DFT results

At the HSE06 hybrid DFT level, a (11-20) film of PdSe2 (about 8 Å thick, with Sn for the outermost Pd) (remark: doubtful) shows a workfunction of 4.31 eV.
According to HSE06 hybrid DFT, the tetragonal PdNiSn4 (101) surface (P4/mmm, #123) (t_film = 11.0 Å) has a workfunction of 4.32 eV.
According to HSE06 hybrid DFT, the tetragonal V3Cu2 (001) surface (I4/mmm, #139) (t_film = 13.7 Å) has a workfunction of 4.53 eV.
At the HSE06 hybrid DFT level, the tetragonal Y4Ge2N (001) surface (I4/mmm, #139) (t_film = 22.6 Å) shows a workfunction of 2.61 eV.